First-principles data

amorphous 1:3:6 indium-gallium-zinc oxide, O atom (bonded to 1 Ga and 3 Zn; 3.78 Å from the defect) at interstitial H (charge +1; as a hydroxyl; nearest metals Zn at 2.4 Å, Ga at 2.4 Å, Ga at 2.5 Å, Ga at 2.5 Å and Zn at 2.6 Å) by DFT (r2SCAN) (remark: such values missed their lab check; a learned potential made the glass; includes a lasting rearrangement of the glass) -> C_Q (e²qQ/h) of ¹⁷O 2.76 MHz, quadrupolar asymmetry parameter η_Q 0.78
amorphous 2:1:1 indium-gallium-zinc oxide, O atom (bonded to 2 In and 1 Ga; 2.98 Å from the defect) at an O vacancy holding one H (charge +1; as H on metal; the missing O was bonded to 2 In and 2 Zn; nearest metals Zn at 1.8 Å, Zn at 2.0 Å, In at 2.3 Å, In at 2.6 Å and Ga at 3.4 Å) by HSE06 on r2SCAN geometries (remark: such values missed their lab check; a learned potential made the glass) -> C_Q (e²qQ/h) of ¹⁷O 5.06 MHz
low-density amorphous InGaZnO4 (5.24 g/cm³), O atom (bonded to 2 Ga and 1 Zn; 3.11 Å from the defect) at interstitial H (charge +1; as a hydroxyl; nearest metals Ga at 2.4 Å, In at 2.6 Å, Zn at 3.2 Å, Zn at 3.4 Å and Ga at 3.8 Å) by DFT (r2SCAN) (remark: such values missed their lab check; a learned potential made the glass; the structure isn't a minimum in HSE06; the sign means little, as η is near 1) -> C_Q (e²qQ/h) of ¹⁷O 5.03 MHz, quadrupolar asymmetry parameter η_Q 0.91
non-crystalline In-Ga oxide of metal composition In:Ga = 1:5, O atom (bonded to 3 Ga at 1.84 to 1.98 Å) (the highest in coupling of 4 such), quenched sample no. 1, free of defects by r2SCAN with semicore states (remark: such values missed their lab check; a learned potential made the glass) -> C_Q (e²qQ/h) of ¹⁷O 6.27 MHz